Calculated properties

Compound & Space group & Theory & Remark & Largest single-site spin moment (m_max) [Bohr magnetons] \\
\hline
UNiO4 & Imma & PBEsol+U & - & 1.787 \\
tetragonal CuTi2Te4 & I41/amd & HISS & doubtful: the run may have ended in a false, metastable or unconverged electronic or spin state & 0.977 \\